rupture of the silicon-silicon bond in SiH(OSiH3)2-SiH3 (a molecular model of native oxide on Si) on attack by the OH⁻ ion in water, associative pathway, 3 additional explicit waters, etchant concentration 1 mol/L | ωB97M-V/SMD//B3LYP-D4 (remark: this method missed its lab check) | electronic energy of the reactant complex relative to the separated reactants: -24.5 kJ/mol | electronic energy of the first transition state relative to the separated reactants (Si-O forms and H transfer): -27.7 kJ/mol | electronic energy of the first intermediate relative to the separated reactants (adduct): -85.5 kJ/mol | electronic energy of the second transition state relative to the separated reactants (Si-Si breaks): -66.6 kJ/mol | electronic energy of the second intermediate relative to the separated reactants (with the bond broken and a new group on the center): -94.8 kJ/mol | electronic energy of the third transition state relative to the separated reactants (H transfer): -81.3 kJ/mol
aqueous Ge-Si scission with HF2⁻ as the etching species (GeF3-SiH3 cluster for SiGe), associative pathway, 3 additional explicit waters, etchant concentration 1 mol/L | ωB97M-V/SMD//B3LYP-D4 (remark: this method missed its lab check) | electronic energy of the reactant complex relative to the separated reactants: -28.0 kJ/mol | electronic energy of the first intermediate relative to the separated reactants (adduct): -75.7 kJ/mol | electronic energy of the second transition state relative to the separated reactants (Ge-F forms and H transfer): -64.1 kJ/mol | electronic energy of the second intermediate relative to the separated reactants (adduct): -74.4 kJ/mol | electronic energy of the third transition state relative to the separated reactants (Ge-Si breaks and H transfer): 71.5 kJ/mol | electronic energy of the product complex relative to the separated reactants: -110.3 kJ/mol
aqueous cleavage of the Si-O bond of SiF3-OSi(OH)3 (a cluster model of SiO2) by water (helped by NH4⁺), associative pathway, 3 additional explicit waters, etchant concentration 1 mol/L | ωB97M-V/SMD//B3LYP-D4 (remark: this method missed its lab check) | electronic energy of the reactant complex relative to the separated reactants: -53.3 kJ/mol | electronic energy of the first transition state relative to the separated reactants (Si-O forms): -46.2 kJ/mol | electronic energy of the first intermediate relative to the separated reactants (adduct): -61.9 kJ/mol | electronic energy of the second transition state relative to the separated reactants (H transfer): -52.2 kJ/mol | electronic energy of the second intermediate relative to the separated reactants (adduct): -69.7 kJ/mol | electronic energy of the third transition state relative to the separated reactants (H transfer): -34.7 kJ/mol
NH3-facilitated water attack on cluster-modeled SiO2 (Si(OH)2F-OSiH3) with Si-O bond rupture in an aqueous medium, associative pathway, 3 additional explicit waters, etchant concentration 1 mol/L | ωB97M-V/SMD//B3LYP-D4 (remark: this method missed its lab check) | electronic energy of the reactant complex relative to the separated reactants: -63.8 kJ/mol | electronic energy of the first transition state relative to the separated reactants (Si-O forms and H transfer): -28.8 kJ/mol | electronic energy of the intermediate relative to the separated reactants (adduct): -74.7 kJ/mol | electronic energy of the second transition state relative to the separated reactants (Si-O breaks): -31.8 kJ/mol | electronic energy of the product complex relative to the separated reactants: -55.9 kJ/mol
HCl-mediated Ga–N bond scission in aqueous [Ga(OH)3–NH2]⁻ (cluster model for GaN in alkaline media), extra explicit H2O: 3, etchant: 1 mol/L, preassociated, pathway: metal binds incoming ligand first | ωB97M-V/SMD//B3LYP-D4 (remark: this method missed its lab check; includes the metal's uptake of water; the metal may hold too few waters) | electronic energy of the reactant complex relative to the separated reactants: -171.3 kJ/mol | electronic energy of the first transition state relative to the separated reactants (Ga-Cl forms): -164.9 kJ/mol | electronic energy of the intermediate relative to the separated reactants (with the bond whole and a new group other than water on the metal): -167.2 kJ/mol | electronic energy of the second transition state relative to the separated reactants (Ga-N breaks): -135.9 kJ/mol | electronic energy of the product complex relative to the separated reactants: -146.5 kJ/mol
aqueous-phase Si–C scission by OH⁻ in the Si(OH)3-CH(SiH3)2 cluster model of SiC or SiCO, associative pathway, 3 additional explicit waters, etchant concentration 1 mol/L | ωB97M-V/SMD//B3LYP-D4 (remark: this method missed its lab check) | electronic energy of the reactant complex relative to the separated reactants: -86.9 kJ/mol | electronic energy of the first transition state relative to the separated reactants (Si-O forms): -33.5 kJ/mol | electronic energy of the intermediate relative to the separated reactants (adduct): -63.4 kJ/mol | electronic energy of the second transition state relative to the separated reactants (Si-C breaks and H transfer): -11.8 kJ/mol | electronic energy of the product complex relative to the separated reactants: -152.9 kJ/mol
the aqueous cleavage of the Al-O bond of Al(OH)2(H2O)-OSi(OH)3 (a cluster model of a silicate of Al) by acetic acid, 3 further explicit waters, etchant at 1 mol/L, a path on which the metal first binds the new group | ωB97M-V/SMD//B3LYP-D4 (remark: this method missed its lab check; includes the metal's uptake of water; the metal may hold too few waters; forms with a further bridge, which can be much lower, were left out) | electronic energy of the reactant complex relative to the separated reactants: -82.1 kJ/mol | electronic energy of the first transition state relative to the separated reactants (Al-O forms): -77.6 kJ/mol | electronic energy of the first intermediate relative to the separated reactants (with the bond whole and a new group other than water on the metal): -104.9 kJ/mol | electronic energy of the second transition state relative to the separated reactants (H transfer): -68.4 kJ/mol | electronic energy of the second intermediate relative to the separated reactants (with the bond whole and a new group other than water on the metal): -74.2 kJ/mol | electronic energy of the third transition state relative to the separated reactants (Al-O breaks): -55.8 kJ/mol
the aqueous cleavage of the B-N bond of B(OH)2-NHSiH3 (a cluster model of SiBN) by H3PO4, 3 further explicit waters, etchant at 1 mol/L, associative path | ωB97M-V/SMD//B3LYP-D4 (remark: this method missed its lab check) | electronic energy of the reactant complex relative to the separated reactants: -37.7 kJ/mol | electronic energy of the first transition state relative to the separated reactants (B-O forms): -13.4 kJ/mol | electronic energy of the intermediate relative to the separated reactants (adduct): -62.3 kJ/mol | electronic energy of the second transition state relative to the separated reactants (B-N breaks): -34.6 kJ/mol | electronic energy of the product complex relative to the separated reactants: -70.4 kJ/mol
oxidative attack of aqueous H2SO5 on the Si–C bond of the Si(OH)3-CH3 cluster used to model a low-κ organosilicate, multi-step oxidation pathway, 3 extra explicit waters, 1 mol L⁻¹ pre-associated etchant | ωB97M-V/SMD//B3LYP-D4 (remark: this method missed its lab check) | electronic energy of the reactant complex relative to the separated reactants: -44.9 kJ/mol | electronic energy of the first transition state relative to the separated reactants (Si-O forms and 2 H transfers): 28.8 kJ/mol | electronic energy of the intermediate relative to the separated reactants (adduct): 4.4 kJ/mol | electronic energy of the product complex relative to the separated reactants: -394.3 kJ/mol
Si-Si bond cleavage by aqueous OH⁻ at SiH2-SiH2 in the SiH2(SiH2)3 ring cluster model of amorphous silicon, with 3 extra water molecules treated explicitly, 1 mol L⁻¹ etchant, direct pathway involving no adduct | ωB97M-V/SMD//B3LYP-D4 (remark: this method missed its lab check) | electronic energy of the reactant complex relative to the separated reactants: -36.2 kJ/mol | electronic energy of the first transition state relative to the separated reactants (Si-O forms and Si-Si breaks): -8.7 kJ/mol | electronic energy of the intermediate relative to the separated reactants (with the bond broken and a new group on the center): -97.3 kJ/mol | electronic energy of the second transition state relative to the separated reactants (H transfer): -60.0 kJ/mol | electronic energy of the product complex relative to the separated reactants: -172.7 kJ/mol
HF-promoted cleavage of the Si–F bond by H2O in aqueous Si(OSiH3)3–F (a model cluster for fluorinated SiO2), associative pathway, 3 additional explicit waters, etchant concentration 1 mol/L | ωB97M-V/SMD//B3LYP-D4 (remark: this method missed its lab check) | electronic energy of the reactant complex relative to the separated reactants: -40.3 kJ/mol | electronic energy of the first transition state relative to the separated reactants (Si-O forms and H transfer): -2.0 kJ/mol | electronic energy of the intermediate relative to the separated reactants (adduct): -13.0 kJ/mol | electronic energy of the second transition state relative to the separated reactants (Si-F breaks): 2.8 kJ/mol | electronic energy of the product complex relative to the separated reactants: -13.7 kJ/mol
the aqueous cleavage of the Si-O bond of SiF3-OSi(OH)3 (a cluster model of SiO2) by HF2⁻ with NH4⁺, 3 further explicit waters, etchant at 1 mol/L, its parts already together, associative path | ωB97M-V/SMD//B3LYP-D4 (remark: this method missed its lab check) | electronic energy of the reactant complex relative to the separated reactants: -60.4 kJ/mol | electronic energy of the first transition state relative to the separated reactants (Si-F forms and H transfer): -55.9 kJ/mol | electronic energy of the first intermediate relative to the separated reactants (adduct): -100.6 kJ/mol | electronic energy of the second transition state relative to the separated reactants (Si-F forms and H transfer): -83.6 kJ/mol | electronic energy of the second intermediate relative to the separated reactants (adduct): -122.2 kJ/mol | electronic energy of the third transition state relative to the separated reactants (H transfer): -115.3 kJ/mol
aqueous cleavage of the Si-O bond of Si(OSi(OH)3)F2-OSi(OH)3 (a cluster model of SiO2) by HF with H3O⁺, with 3 extra water molecules treated explicitly, 1 mol L⁻¹ preassembled etchant, via an associative pathway | ωB97M-V/SMD//B3LYP-D4 (remark: this method missed its lab check) | electronic energy of the reactant complex relative to the separated reactants: -56.6 kJ/mol | electronic energy of the first transition state relative to the separated reactants (Si-F forms and H transfer): -34.5 kJ/mol | electronic energy of the first intermediate relative to the separated reactants (adduct): -57.1 kJ/mol | electronic energy of the second transition state relative to the separated reactants (H transfer): -36.3 kJ/mol | electronic energy of the second intermediate relative to the separated reactants (adduct): -42.2 kJ/mol | electronic energy of the third transition state relative to the separated reactants (Si-O breaks): -41.0 kJ/mol
the aqueous cleavage of the Sn-O bond of Sn(CH3)(OH)2-OSn(OH)2CH3 (a cluster model of a tin-oxo resist) by H3PO4, 3 further explicit waters, etchant at 1 mol/L, a path on which the metal first binds the new group | ωB97M-V/SMD//B3LYP-D4 (remark: this method missed its lab check; includes the metal's uptake of water; the metal may hold too few waters; forms with a further bridge, which can be much lower, were left out) | electronic energy of the reactant complex relative to the separated reactants: -99.8 kJ/mol | electronic energy of the first intermediate relative to the separated reactants (with the bond whole and a new group other than water on the metal): -102.9 kJ/mol | electronic energy of the second transition state relative to the separated reactants (3 H transfers): -86.6 kJ/mol | electronic energy of the second intermediate relative to the separated reactants (with the bond whole and a new group other than water on the metal): -121.0 kJ/mol | electronic energy of the product complex relative to the separated reactants: -107.2 kJ/mol
the aqueous cleavage of the Mo-O bond of MoO2(OH)-OMoO2OH (a cluster model of MoO3) by F⁻, 3 further explicit waters, etchant at 1 mol/L, a path on which the metal first binds the new group | ωB97M-V/SMD//B3LYP-D4 (remark: this method missed its lab check; includes the metal's uptake of water; the metal may hold too few waters; forms with a further bridge, which can be much lower, were left out) | electronic energy of the reactant complex relative to the separated reactants: -103.2 kJ/mol | electronic energy of the first transition state relative to the separated reactants (Mo-F forms and H transfer): -92.8 kJ/mol | electronic energy of the intermediate relative to the separated reactants (with the bond whole and a new group other than water on the metal): -117.5 kJ/mol | electronic energy of the product complex relative to the separated reactants: -99.2 kJ/mol
Si-N cleavage reaction in the SiN_x wet etch by aqueous H3PO4 (model cluster SiH(OH)2-NHSiH3), associative pathway, 3 additional explicit waters, etchant concentration 1 mol/L | ωB97M-V/SMD//B3LYP-D4 (remark: this method missed its lab check) | electronic energy of the reactant complex relative to the separated reactants: -43.3 kJ/mol | electronic energy of the first transition state relative to the separated reactants (Si-O forms and H transfer): -32.5 kJ/mol | electronic energy of the intermediate relative to the separated reactants (adduct): -78.8 kJ/mol | electronic energy of the second transition state relative to the separated reactants (Si-N breaks): -63.6 kJ/mol | electronic energy of the product complex relative to the separated reactants: -112.3 kJ/mol